First-principles data

| formula | system | theory | Ni-O bond length (4 nearest O atoms) [Å] | Ni–O stretching force constant for the 4 nearest O neighbors [eV/Å²] | Ni-Zr bond length (2 nearest Zr atoms) [Å] | Ni–Zr stretching force constant for the 2 nearest Zr neighbors [eV/Å²] |
|---|---|---|---|---|---|---|
| monoclinic zirconium oxide | interstitial Ni atom, charge state +2 | DFT-r2SCAN | 1.85 | 11.6 | 2.53 | 6.2 |